HSE06-D3(BJ)//r2SCAN+rVV10 with a ωB97M-V cluster correction gives the etch step (*O)2SiF2 + HF(g) + H2O(g) → (*O)SiF3 + *OH + H2O(g) (HF breaking the Si-O back bond, with H2O as the proton's relay; once the site has reacted with 1 HF) on amorphous SiO2 surface bearing 1.4 free OH groups per square nanometer (1.45 nm² slab cell, reaction at the Si with starting bonds of 1.58 and 1.58 Å to F and 1.59 and 1.60 Å to O, of which the 1.60 Å one is cleaved) (remark: r2SCAN+rVV10 missed its lab check on barriers; a higher saddle may lie on the way; one patch of a glass that a learned potential made; one site of one small amorphous model; the saddle covers only a later part of the step; the saddle may be that of another motion; the surface is metastable, as it has a lower form) an energy barrier from the adsorbed reactants to the transition state of 0.40 eV and a saddle-point energy relative to the separated-reactant asymptote of -0.70 eV.